Calculated properties

formula & system & theory & remark & log10 of the rate in s⁻¹ per unoccupied site for gas-phase reactant at 1 Torr crossing the barrier at 400 °C & log10 of the rate in s⁻¹ per unoccupied site for gas-phase reactant at 1 Torr crossing the barrier at 600 °C & log10 of the rate in s⁻¹ per unoccupied site for gas-phase reactant at 1 Torr crossing the barrier at 800 °C & log10 of the rate in s⁻¹ per unoccupied site for gas-phase reactant at 1 Torr crossing the barrier at 1000 °C \\
\hline
clean Si(001)-2×1, strained by −1.5% in its plane & reaction SiH2Cl2(g) → SiH2Cl* + Cl* (dissociative adsorption; the two halves go to the two atoms of one dimer) at whichever two nearby dimer atoms give the lowest path (bare Si and bare Si), 2.29 nm² cell & transition-state theory on RPBE//r2SCAN+rVV10 & r2SCAN+rVV10 missed its lab check on barriers & -1.4 & -0.8 & -0.3 & 0.0 \\